First-principles data

crystal  system  theory  remark  result
aqueous In-O scission with HF as the etching species (InF2(H2O)-OIn(OH)2(H2O) cluster for In2O3)  3 further explicit waters, etchant at 1 mol/L, a path on which the metal first binds the new group  ωB97M-V/C-PCM//B3LYP-D4  this method missed its lab check; the change with temperature is unreliable; the metal has fewer neighbors than in many solids, so may react far more easily than its film; the metal may hold too few waters; ωB97M-V's barriers on metals are below measured ones; forms with a further bridge, which can be much lower, were left out  log10 of the Eyring rate constant per bond (s⁻¹) at 80 °C and 1 M etchant 3.8
NH3-assisted hydrolysis of the Si–O bond in the SiO2 cluster model Si(OH)F2-OSiH3 in aqueous solution  3 further explicit waters, etchant at 1 mol/L, associative path  r2SCAN-D4/SMD//B3LYP-D4  this method missed its lab check; the change with temperature is unreliable  log10 of the Eyring rate constant per bond (s⁻¹) at 80 °C and 1 M etchant 5.0
the aqueous cleavage of the Si-O bond of SiF3-OB(OH)3⁻ (a cluster model of borosilicate glass) by water  3 further explicit waters, in pure water, associative path  ωB97M-V/C-PCM//B3LYP-D4  this method missed its lab check; the change with temperature is unreliable; rough, as its top isn't a saddle  log10 k (Eyring, per bond, k in s⁻¹, 80 °C, pure water) 8.5; log10 k (Eyring, per bond, k in s⁻¹, 160 °C, pure water) 7.6
the aqueous cleavage of the Si-Si bond of SiH2(OH)-SiH(SiH3)2 (a cluster model of silicon) by HF  3 further explicit waters, etchant at 1 mol/L, associative path  r2SCAN-D4/SMD//B3LYP-D4  this method missed its lab check; the change with temperature is unreliable  log10 of the Eyring rate constant per bond (s⁻¹) at 80 °C and 1 M etchant 1.4